Simulation summary

crystal; symmetry; method; band center of the strongest IR absorption [1/cm]; maximum IR mode intensity [km/mol]; ΣI_IR [km/mol]; wavenumber of the highest-lying longitudinal polar phonon [1/cm]
Mo2Cs3O6F3; P6_3/mmc; r²SCAN; 877; 2945; 4663; 946